First-principles data

individual Mg adatom on a bare (100)-oriented cubic TaN substrate with structural distortion; rev-vdW-DF2 (remark: a soft, vacancy-free slab, unlike the real crystal); distance to the nearest N atom (at its lowest site) 2.19 Å; height above the clean surface's outermost atom (at its lowest site) 1.73 Å; Bader charge (at its lowest site) 0.70 e; magnitude of its Hirshfeld spin moment (at its lowest site) 0.00 μB